* amorphous In-Ga-Zn oxide (In:Ga:Zn = 1:3:6), O vacancy (charge +1; the missing O was bonded to 1 Ga and 3 Zn; nearest metals Zn at 1.7 Å, Zn at 2.0 Å, Zn at 2.6 Å, Ga at 2.7 Å and Ga at 3.4 Å): HSE06 on r2SCAN geometries (remark: not checked against measurements; a learned potential made the glass; this form is never the stable one in HSE06) second-moment width √M2 of the full In, Ga and H ESR hyperfine envelope 2.7 mT, residual In, Ga and H hyperfine-induced ESR width without the dominant nucleus (SD of the full spectrum about its centre) 2.2 mT, participation ratio P of the spin distribution (~150-atom cell, whole cell = 1) 0.039
* rutile-type IrO₂, (111) single crystal, in-plane transport perpendicular to [101̄], fully diffuse surface scattering (p = 0): r2SCAN + a Boltzmann size-effect model (remark: not checked against measurements; its bulk resistivity comes from a calculation that missed its lab check) 295 K resistivity of a square nanowire, 5 nm × 5 nm cross-section 31.4 micro-ohm cm, 295 K resistivity of a square nanowire, 10 nm × 10 nm cross-section 19.6 micro-ohm cm, 295 K resistivity of a square nanowire, 20 nm × 20 nm cross-section 13.6 micro-ohm cm
* aqueous [WOF2(OH)(H2O)2], distorted octahedral, doublet: ωB97M-V/SMD//B3LYP-D4 with no outer waters smallest W–F Wiberg bond index (WBI) 0.54, largest Wiberg index of any bond between tungsten and fluorine 0.61, Wiberg bond index between tungsten and the oxo oxygen 1.82, WBI(W–OH) 0.74, lowest W–H2O bond order (Wiberg) 0.20, highest Wiberg bond index (WBI) between W and a coordinated water molecule 0.37
* gas-phase reaction AlEt2Cl → AlEtCl + Et: PBE0-D3(BJ) Al-L bond length in the reactant (L = leaving ligand, bound through C) 1.952 Å, total Wiberg-Mayer bond order to the dissociating ligand 0.82, relaxed stretching force constant of the bond being broken 226 N/m, Bader charge of the leaving ligand in the reactant -0.73 e, vertical electronic dissociation energy (unrelaxed fragments) 355 kJ/mol
* gaseous NbF5(PH3), name: pentafluoro(phosphine)niobium: r2SCAN-D4//ωB97X-D3(BJ) (remark: not checked against measurements) vertical IE 11.37 eV, electron affinity (vertical) 0.61 eV, adiabatic electron affinity (EA_a) 1.42 eV, VDE of the anion 1.95 eV
* cyclo-[C(CH₂CH₃)(SiCl₂)CHCHCHCH] on Si-terminated CoSi₂(111): rev-vdW-DF2 (remark: this method missed its lab check) energy of formation from CH₄(g), SiH₄(g), HCl(g) and H₂(g) 4.06 eV
* amorphous phase of In-Ga-Zn-O with 4:2:3 cation stoichiometry, O atom (bonded to 2 In and 1 Ga; 3.27 Å from the defect) at an O vacancy (charge 0; the missing O was bonded to 2 In and 1 Ga; nearest metals Ga at 1.4 Å, In at 1.8 Å, In at 2.3 Å, Zn at 2.7 Å and Zn at 3.4 Å): HSE06 on r2SCAN geometries (remark: such values missed their lab check; a learned potential made the glass) ¹⁷O quadrupolar coupling constant C_Q 5.60 MHz
* 3C-SiC (F-43m), Au on Si's site, neutral, 3 unpaired electrons, 1e20 defects/cm³: r2SCAN + T-matrix and Boltzmann transport (remark: this method missed its lab check; leaves out scattering by the defect's spin or reorientation) mean phonon-defect scattering rate at 2 THz (force-constant perturbation only) 0.073 ns⁻¹, mean phonon-defect scattering rate at 3 THz (force-constant perturbation only) 0.43 ns⁻¹, mean phonon-defect scattering rate at 4 THz (force-constant perturbation only) 1.8 ns⁻¹, mean phonon-defect scattering rate at 6 THz (force-constant perturbation only) 30 ns⁻¹, mean phonon-defect scattering rate at 8 THz (force-constant perturbation only) 140 ns⁻¹, mean phonon-defect scattering rate at 12 THz (force-constant perturbation only) 81 ns⁻¹